thermal ALD of Ir on Ir(211) from Ir(C2H4)2(acac), then O3, doses: 10 Pa for 2 s then 100 Pa for 10 s, with 5 s purges, acac: acetylacetonate
functional: a mean-field microkinetic model on r²SCAN+rVV10//rev-vdW-DF2 (worse than guessing on published processes)
remark: this model missed its lab check; every site acts as a step edge in the model; the model has no sink for the precursor's carbon, so any that stays limits growth; crowding rests on a rough rule; self-limited growth
net Ir growth per cycle (200 °C): 3.0 atoms/nm²
net Ir growth per cycle (300 °C): 3.4 atoms/nm²
net Ir growth per cycle (400 °C): 2.9 atoms/nm²